Within r2SCAN meta-GGA, Sr2CuFeO3S (P4/nmm) (at 300 K) is found to have a cutoff frequency for 50% of the phonon heat transport of 74 1/cm and a cutoff frequency for 90% of the phonon heat transport of 376 1/cm.
TiAl3-type Pd3Ta (600 K) was studied in r2SCAN meta-GGA, where its cutoff frequency for 50% of the phonon heat transport equals 93 1/cm and its cutoff frequency for 90% of the phonon heat transport equals 162 1/cm.
MgP2Si (Pna21) (600 K) was studied in r2SCAN meta-GGA, where its cutoff frequency for 50% of the phonon heat transport equals 65 1/cm and its cutoff frequency for 90% of the phonon heat transport equals 182 1/cm.
Within r2SCAN meta-GGA, Cr2VS4 (C2/m) (at 600 K) is found to have a cutoff frequency for 50% of the phonon heat transport of 80 1/cm and a cutoff frequency for 90% of the phonon heat transport of 165 1/cm.
Ba2H3Br (P-3m1) (at 300 K) was studied in r2SCAN meta-GGA, where its cutoff frequency for 50% of the phonon heat transport equals 57 1/cm and its cutoff frequency for 90% of the phonon heat transport equals 95 1/cm.
KS2Sc (R-3m) (600 K) was studied in r2SCAN meta-GGA, where its cutoff frequency for 50% of the phonon heat transport equals 94 1/cm and its cutoff frequency for 90% of the phonon heat transport equals 232 1/cm.
Gd2HfO5 (Pnma) (at 600 K) was studied in r2SCAN meta-GGA, where its cutoff frequency for 50% of the phonon heat transport equals 45 1/cm and its cutoff frequency for 90% of the phonon heat transport equals 140 1/cm.
Within r2SCAN+rVV10, P2Sr4Te (Fd-3m) (300 K) is found to have a cutoff frequency for 50% of the phonon heat transport of 30 1/cm and a cutoff frequency for 90% of the phonon heat transport of 92 1/cm.
BaSe3 (Pc) (at 300 K) was studied in r2SCAN+rVV10, where its cutoff frequency for 50% of the phonon heat transport equals 23 1/cm and its cutoff frequency for 90% of the phonon heat transport equals 81 1/cm.
Sn2SeS (Pmn21) (at 300 K) was studied in r2SCAN+rVV10, where its cutoff frequency for 50% of the phonon heat transport equals 40 1/cm and its cutoff frequency for 90% of the phonon heat transport equals 142 1/cm.
Ca2O8Sn3 (C2/m) (300 K) was studied in r2SCAN meta-GGA, where its cutoff frequency for 50% of the phonon heat transport equals 66 1/cm and its cutoff frequency for 90% of the phonon heat transport equals 156 1/cm.
Al2Mg3N4 (C2/c) (300 K) was studied in r2SCAN meta-GGA, where its cutoff frequency for 50% of the phonon heat transport equals 98 1/cm and its cutoff frequency for 90% of the phonon heat transport equals 300 1/cm.
Mg2MnAl3S8 (R-3m) (at 300 K) was studied in r2SCAN meta-GGA, where its cutoff frequency for 50% of the phonon heat transport equals 64 1/cm and its cutoff frequency for 90% of the phonon heat transport equals 200 1/cm.
GaNi2SSe2 (Cc) (300 K) was studied in r2SCAN meta-GGA, where its cutoff frequency for 50% of the phonon heat transport equals 43 1/cm and its cutoff frequency for 90% of the phonon heat transport equals 102 1/cm.
Zn2GeSiP4 (I-4) (at 300 K) was studied in r2SCAN meta-GGA, where its cutoff frequency for 50% of the phonon heat transport equals 50 1/cm and its cutoff frequency for 90% of the phonon heat transport equals 91 1/cm.
Within r2SCAN meta-GGA, α-Si3Ta5 (I4/mcm) (300 K) is found to have a cutoff frequency for 50% of the phonon heat transport of 70 1/cm and a cutoff frequency for 90% of the phonon heat transport of 150 1/cm.
Within r2SCAN meta-GGA, NZP-type CsO12P3Zr2 (600 K) is found to have a cutoff frequency for 50% of the phonon heat transport of 80 1/cm and a cutoff frequency for 90% of the phonon heat transport of 310 1/cm.
Within r2SCAN meta-GGA, perovskite CuF3K (I4/mcm) (300 K) is found to have a cutoff frequency for 50% of the phonon heat transport of 77 1/cm and a cutoff frequency for 90% of the phonon heat transport of 300 1/cm.
Within r2SCAN+rVV10, ordered Ag3Ta0.5Nb0.5S4 (P-4m2) (300 K) is found to have a cutoff frequency for 50% of the phonon heat transport of 22 1/cm and a cutoff frequency for 90% of the phonon heat transport of 44 1/cm.
BaCaO6SeSr (F-43m) (300 K) was studied in r2SCAN meta-GGA, where its cutoff frequency for 50% of the phonon heat transport equals 93 1/cm and its cutoff frequency for 90% of the phonon heat transport equals 462 1/cm.
CdO6Sb2 (P-31m) (300 K) was studied in r2SCAN meta-GGA, where its cutoff frequency for 50% of the phonon heat transport equals 74 1/cm and its cutoff frequency for 90% of the phonon heat transport equals 279 1/cm.
Within r2SCAN meta-GGA, MgSiSr (Pnma) (300 K) is found to have a cutoff frequency for 50% of the phonon heat transport of 52 1/cm and a cutoff frequency for 90% of the phonon heat transport of 159 1/cm.
Within r2SCAN meta-GGA, Ho2SiO4Se (Pbcm) (at 600 K) is found to have a cutoff frequency for 50% of the phonon heat transport of 55 1/cm and a cutoff frequency for 90% of the phonon heat transport of 334 1/cm.
Within r2SCAN+rVV10, ordered HfSe1.5S0.5 (P-3m1) (300 K) is found to have a cutoff frequency for 50% of the phonon heat transport of 31 1/cm and a cutoff frequency for 90% of the phonon heat transport of 91 1/cm.